[GGA-PBEsol] filled skutterudite LaFe4P12, point defect v_Fe^×, cell size N_atoms = 34: electronic DOS in a window of about ±0.4 eV centered on the Fermi energy = 0.221 states/eV per atom
[HSE06@PBE] trigonal SnSSe (P3m1, #156), sheet, N = 3 layers (remark: doubtful): EA = 5.02 eV
[GGA-PBE] monoclinic dilithium carbonate, (001) facet, 8.7 Å slab: mean nearest-neighbour (NN) spacing = 1.495 angstrom, film thickness measured between the outermost atomic centers = 6.218 angstrom, closest atom–atom distance = 1.288 angstrom
[r²SCAN+rVV10] tetragonal Bi2O2Se (bismuth oxyselenide) (I4/mmm, #139), (101) facet, 3.7 Å slab: EA = 3.34 eV
[GGA-PBEsol] GaAl2As2Sb (P3m1) (remark: doubtful): elastic stiffness c44 = 31.15 GPa, ν_VRH = 0.286, estimated Vickers hardness (empirical correlation) = 4.718 GPa, polycrystalline longitudinal elastic wave velocity vl = 4.872 km/s, aggregate shear-wave velocity VS = 2.667 km/s, Debye characteristic temperature from elastic data = 303.2 K
[GGA-PBE] CdFeO2 (I4122): formation energy = -0.91 eV atom⁻¹
[HSE06 hybrid DFT] orthorhombic ordered Mg0.5Cd0.5S0.5Se0.5 (Pmm2, #25), point defect v_Cd^×, cell size N_atoms = 32: calculated largest Eg near the Fermi energy = 2.294 eV, calculated energy gap between occupied and unoccupied states = 2.294 eV
[r2SCAN meta-GGA] monoclinic ordered In0.375Ga0.625Sb (Pm, #6), point defect v_Ga^× (site 3 of 5), supercell size: 32 atoms, reference: pure elements (remark: doubtful: it includes the strain energy of another functional's geometry): formation enthalpy = 2.56 eV
[r2SCAN meta-GGA] monoclinic ordered Sc0.6Al0.4N (C2/m, #12), point defect v_N^× (next to 1 Al and 5 Sc), supercell size: 30 atoms, reference: pure elements (remark: doubtful: it includes the strain energy of another functional's geometry): formation enthalpy = 4.35 eV
[GGA-PBE] orthorhombic ZrGeTe4 (Cmc21, #36), (110) facet, 7.7 Å slab: IP = 4.72 eV
[DFT-LDA] WC-type molybdenum monophosphide, (11-20) facet, 6.5 Å slab: electronic DOS in a window of about ±0.2 eV centered on the Fermi energy = 0.777 states/eV per atom
[WC] monoclinic ordered Si0.5Ge0.5 (C2/m, #12), point defect Ge_Si^× (site 3 of 3), supercell size: 36 atoms, chemical potential limit: Ge-rich (remark: doubtful: it includes the strain energy of another functional's geometry): formation enthalpy = 0.07 eV
[DFT-LDA] rhombohedral ordered Ga0.2Al0.8As0.6Sb0.4 (R3m, #160), (11-20) facet, 4.2 Å slab (remark: doubtful: it includes the strain energy of another functional's geometry): surface energy = 0.63 J m⁻²
[PW91] chalcopyrite AgAlS2 (I-42d), (110) surface, 6.0 Å film (remark: doubtful: it includes the strain energy of another functional's geometry): surface energy = 0.48 J m⁻²
[PBE+D3] berndtite (tin(IV) sulfide) (P-3m1, #164), sheet, 1 ML: calculated bandgap energy = 1.55 eV [lab value: SnS2 (P-3m1): band gap 2.27 eV (monolayer)]
[vdW-DF-C09] trigonal ordered W0.5Mo0.5SSe (P-3m1, #164), point defect Nb_W, 1-in-6 replacement (remark: doubtful): total magnetic moment per cell = 0.266 Bohr magnetons, largest on-site spin moment = 0.057 Bohr magnetons
[GGA-PBE] L12 PtNi3 (Pm-3m, #221), (111) facet, 8.4 Å slab: WF = 5.19 eV
[r2SCAN meta-GGA] hexagonal Y2OTe2 (P-6m2, #187) (remark: doubtful: it includes the strain energy of another functional's geometry): formation energy = -2.15 eV atom⁻¹
[vdW-DF-cx] trigonal HfSeTe (P3m1, #156), sheet, N = 3 layers (remark: doubtful): WF = 4.98 eV
[GGA-PBEsol] orthorhombic ordered PbS0.2Se0.8 (Immm, #71), (010) facet, 12.4 Å slab (remark: doubtful: it includes the strain energy of another functional's geometry): surface energy = 0.24 J m⁻²
[PET-OMAD-S (machine-learned potential)] GaAl3O6 (R-3), (11-20) surface, 7.3 Å film: surface energy = 1.67 J m⁻²
[SevenNet-l3i5 (machine-learned potential)] CrSiTeS2, sheet (remark: not the ground state): formation energy = -0.48 eV atom⁻¹
[HSE06@PBE] trigonal ordered InTe0.5Se0.5 (P3m1, #156), sheet, 1 ML (remark: doubtful): IP = 6.01 eV
[PBE0@PBE] trigonal Ca2PbF6 (P-3m1, #164), (10-10) facet, 7.0 Å slab: EA = 1.68 eV
[DFT-LDA] rhombohedral ScIn3O6 (R3, #146) (remark: doubtful: it includes the strain energy of another functional's geometry): formation energy = -2.37 eV atom⁻¹
[r2SCAN meta-GGA] monoclinic Tl2SrPbI6 (C2/m, #12): calculated bandgap energy = 2.81 eV
[r2SCAN meta-GGA] rhombohedral LuGaAl2O6 (R3, #146): unit-cell parameter a = 5.064 angstrom, length of lattice vector c = 13.37 angstrom
[HSE06@PBE] trigonal ordered AlP0.5As0.5 (P3m1, #156): calculated direct gap Eg,dir = 2.621 eV
[r2SCAN meta-GGA] monoclinic Al3InBP5 (Cm, #8): cell volume per atom = 19.4 Å³ per atom
[r2SCAN meta-GGA] orthorhombic Ga2AlAs3 (Cmc21, #36), (010) facet, 10.4 Å slab: EA = 3.76 eV
[GGA-PBEsol] TaCu (R-3m), (10-10) surface, 4.0 Å film: surface energy = 2.22 J m⁻²
[MACE-MPA-0+D3(BJ) (machine-learned potential)] monoclinic Na2LiN3C3O3 (Cm, #8): formation energy = -1.12 eV atom⁻¹